Computed values

Calculations on indium at the Σ11 (332)[1-10] symmetric tilt boundary of body-centered cubic Mo (solute replacing Mo at 0.7 Å from the GB plane, coverage of 1 atom per 0.93 nm²) with r2SCAN meta-GGA (remark: this method missed its lab check) yield a solute binding energy relative to a substitutional site in bulk Mo, negative if bound of -0.39 eV.